Within RPBE, Ba2TiTaO6 in P4/mmm is found to have a density of states within about 0.2 eV of the Fermi energy of 0.241 states/eV per atom. Within GW (G0W0 from PBE), antiperovskite Na3OI is found to have a theoretical Eg of 3.20 eV. Within r2SCAN, orthorhombic HgZn3Se2Te2 in No. 25 (-1% equibiaxial strain in (001)) is found to have a longest Hg bond length in the first coordination shell of 2.795 Å and a lattice strain Δd/d0 of the (001) planes of 1.195 %. monoclinic magnesium zinc indium nitride (Mg3Zn3In4N8) in No. 5 was studied in r2SCAN, where its density equals 5.678 g/cm3, its average nearest-neighbor distance equals 2.047 Å, its unit-cell edge length a equals 12.04 Å, its lattice parameter b equals 6.992 Å, its unit-cell parameter c equals 5.853 Å and its angle β between the conventional lattice vectors a and c equals 93.84 °.